PBEsol run on MnMoN2 (P-6m2), +2% biaxial strain in the (11-20) plane, other dimensions held (remark: doubtful) finished: strain-induced change in total energy = 16.94 meV atom⁻¹
PBE run on AlInCu2O4 (P-3m1) finished: conduction-band effective mass = 0.53 m₀